{"formula": "hydroxylated (101) surface of α-cristobalite SiO2, 4.9 OH nm⁻², all single silanols", "case": "reaction O-AlMe2* + N2H4 → O-AlMe(NHNH2)* + CH4 (co-reactant's ligand exchange; following O-H* + AlMe3 → O-AlMe2* + CH4; the grafted Al is bonded to one O and one OH of the surface), in-plane supercell area 1.63 nm²", "xc": "r²SCAN+rVV10", "remark": "not checked against measurements", "precursor-state adsorption energy before reaction (negative = bound) [eV]": -1.11, "overall reaction energy at the best site found, separated reactants to separated products [eV]": -1.49, "reaction energy ΔE, separated reactants → adsorbed products (before desorption) [eV]": -0.75}
{"formula": "a-InZnO (In:Zn = 1:3)", "case": "O atom (bonded to 1 In and 3 Zn; 2.63 Å from the defect) at an O vacancy (charge 0; the missing O was bonded to 1 In and 3 Zn; nearest metals Zn at 1.7 Å, Zn at 1.9 Å, In at 2.2 Å, Zn at 2.4 Å and Zn at 3.1 Å)", "xc": "LAK on r²SCAN geometries", "remark": "such values missed their lab check; a learned potential made the glass; it may ionize in a larger cell", "¹⁷O QCC (C_Q) [MHz]": 4.57}
{"formula": "a-InGaZnO (In:Ga:Zn = 3:2:1)", "case": "In atom (with a share of the trapped electrons; neighbours O at 2.15, 2.22, 2.26, 2.27 and 2.30 Å; nearest metal In at 2.81 Å; 2.7 Å from the defect) at interstitial H (charge -1; as a hydroxyl; nearest metals Zn at 2.3 Å, Ga at 2.5 Å, In at 2.7 Å, In at 2.7 Å and In at 2.7 Å)", "xc": "HSE06 on r²SCAN geometries", "remark": "such values missed their lab check, which had only other elements; a learned potential made the glass; it may ionize in a larger cell; metals trap two of the electrons, and in HSE06 such forms are almost never as stable as charge +1; includes a lasting rearrangement of the glass", "indium-115 quadrupolar coupling C_Q [MHz]": 178, "quadrupolar asymmetry parameter ηQ": 0.49}
{"formula": "low-density amorphous InGaZnO4 (5.53 g/cm³)", "case": "H atom (neighbours Zn at 1.78 Å (which has 4 O), In at 2.15 Å (6 O); nearest O at 2.10 and 2.46 Å) at interstitial H (charge 0; as H on metal; nearest metals Zn at 1.8 Å, In at 2.2 Å, In at 3.0 Å, Zn at 3.1 Å and Zn at 3.3 Å)", "xc": "r2SCAN", "remark": "a learned potential made the glass; the structure isn't a minimum in HSE06; this form is never the stable one in HSE06", "¹H a_iso [MHz]": 838, "smallest-magnitude principal value of the ¹H hyperfine tensor [MHz]": 833, "¹H hyperfine interaction along the principal axis of second-strongest coupling [MHz]": 838, "A_max(¹H) (hyperfine principal value of largest magnitude) [MHz]": 843}
{"formula": "a-InGaZnO (In:Ga:Zn = 1:1:2)", "case": "Zn atom (bonded to 4 O; to 5 O without the defect; 2.41 Å from the defect) at an O vacancy holding two H (charge +2; as one H on metal and a hydroxyl; the missing O was bonded to 1 In and 3 Zn; nearest metals Zn at 2.0 Å, Zn at 2.0 Å, In at 2.1 Å, Zn at 2.4 Å and Zn at 3.6 Å)", "xc": "LAK on r²SCAN geometries", "remark": "such values missed their lab check; a learned potential made the glass", "⁶⁷Zn C_Q [MHz]": 28.1}
{"formula": "initially clean amorphous Al2O3 after adsorption of 14.4 HCl/nm²", "case": "removal of one surface atom as H2O(g), 1.11 nm² slab cell", "xc": "r²SCAN+rVV10", "remark": "not checked against measurements; a rebuilt layer, which a real surface needn't reach; an upper bound; one patch of a glass that a learned potential made", "lowest-energy removal cost among the sites examined, any ligands taken off the surface [eV]": 1.16}
{"formula": "hydroxylated monoclinic HfO2(-111), with 2.3 terminal OH and 2.3 bridging OH per nm²", "case": "surface Hf atom (bonded to 6 O, and to C of the adsorbate; 1.5 Å below the adsorbate-free surface's top heavy atom) beside intact adsorbed InMe3, coverage 0.76 per nm²", "xc": "PBEsol ΔSCF on r²SCAN+rVV10 geometries", "remark": "its lab check passed, but had no case like this; its calibration, in a metal, may not carry over; less sure for a transition metal in a compound", "Hf 4f7/2 core ionization energy (relative to the vacuum level of the surface with no adsorbate, calibrated using one experimental peak) [eV]": 20.93}
{"formula": "h-BN-like GaN with 8.33% Sc substitution on the cation sublattice, layers constrained to be planar", "case": "epitaxially strained to the (0001) plane of the wurtzite phase at +1% biaxial strain, single Ga44Sc4N48 SQS", "xc": "r²SCAN+rVV10", "remark": "not checked against measurements", "a lattice parameter [Å]": 3.237, "c [Å]": 4.912}
{"formula": "gaseous SiOF⁺", "case": "singlet, cation of: fluorooxosilicon", "xc": "ωB97X-D3(BJ)", "net Hirshfeld charge on the Si atom [e]": 1.23, "net Hirshfeld charge on the O atom [e]": -0.22, "net Hirshfeld charge on the F atom [e]": -0.02}
{"formula": "the gas-phase dissociation RuF(CO)4⁺ → RuF(CO)3⁺ + CO", "xc": "ωB97M-V//ωB97X-D3(BJ)", "remark": "not checked against measurements", "ΔE_diss(0 K) [eV]": 1.44}
{"formula": "Ge(110), with one H on each top Ge atom", "case": "etch step (*Ge)(*GeH)2GeH + HCl(g) → (*Ge)(*GeH)GeHCl + *GeH2 (HCl breaking the Ge-Ge chain bond), 1.36 nm² cell", "xc": "rev-vdW-DF2//r²SCAN+rVV10", "remark": "r2SCAN+rVV10 missed its lab check on barriers", "Ea (from the adsorbed state) [eV]": 1.78, "transition-state energy relative to the separated reactants [eV]": 1.63, "Ea (reverse) [eV]": 1.21, "overall reaction barrier, taken as the greatest climb from any state to one after it [eV]": 1.78}
{"formula": "amorphous Ta2O5 with 4.7×10¹⁴ OH/cm²", "case": "reaction O-H* + MoF6 → O-MoF5* + HF, 1.27 nm² periodic slab, gas held at 10 Pa", "xc": "transition-state theory on r²SCAN+rVV10", "remark": "this method missed its lab check on sticking probabilities; a lower path may exist; a proton moves first, over the path's highest saddle; one patch of a glass that a learned potential made; other bonds change too; the slab has a lower form", "common logarithm of the rate coefficient for the reverse process (per second) at 250 °C": 8.1, "log10 of the reaction probability at 250 °C": 0.0}
{"formula": "adlayer of atomic Sc on Sc/Si-terminated ScSi(010) (axes c < a < b)", "case": "slab cell with a surface area of 1.16 nm²", "xc": "rev-vdW-DF2", "remark": "lies above a mixture of thinner and denser layers in rev-vdW-DF2; the program warned about an electronic state", "work function of the adsorbate-covered surface at 5.2 per nm² [eV]": 2.99, "mean Bader charge per adsorbate at 5.2 per nm² [e]": 0.29, "work function of the adsorbate-covered surface at 7.7 per nm² [eV]": 3.14, "mean Bader charge per adsorbate at 7.7 per nm² [e]": 0.27}
{"formula": "first transition state in the aqueous oxidation of the Ga-As bond of Ga(OH)2(H2O)-AsH2 (a cluster model of GaAs) by HO2⁻", "case": "3 further explicit waters, etchant at 1 mol/L, multistep oxidation; at this point: As-O forms, O-O breaks and 2 H transfers", "xc": "ωB97M-V/SMD//B3LYP-D4", "remark": "probably too high, as this functional overestimates saddles with a long O-O bond", "Ga-As Wiberg bond order (bond to the leaving group)": 0.81, "IAO atomic charge at the Ga centre [e]": 1.09, "intrinsic atomic orbital (IAO) charge of the departing arsenic [e]": -0.02}
{"formula": "diffusion of the interstitial H in bulk CsCl-type RhAl", "xc": "r2SCAN", "remark": "not checked against measurements", "migration barrier Em [eV]": 0.34}
{"formula": "gaseous c-C3F6⁺", "case": "doublet, rearranged, cation of: hexafluorocyclopropane", "xc": "ωB97X-D3(BJ)", "vibrational zero-point energy [eV]": 0.907}